DFT results

formula, space group, functional, remark, "energy of mixing ΔE_mix (reference states: Cu3Ag3Al2 and Ni3Ag3Al2, both in space group Pmm2) [meV/atom]"
orthorhombic CuNi5Ag6Al4, Fmm2, r²SCAN+rVV10, doubtful: it includes the strain energy of another functional's geometry, -5.504
orthorhombic CuNi2Ag3Al2, Pmm2, N12, doubtful: it includes the strain energy of another functional's geometry, -7.485
Cu2NiAg3Al2, Pm, r²SCAN+rVV10, doubtful: it includes the strain energy of another functional's geometry, -6.89